Calculated properties

compound	symmetry	method	result
Ra2TlTaO6	Fm-3m, No. 225	PET-MAD-S 1.6 (machine-learned potential)	bulk modulus 119 GPa
WV2B6	P6/mmm, No. 191	HSE	density of states within about 0.2 eV of the Fermi level 0.270 states/eV per atom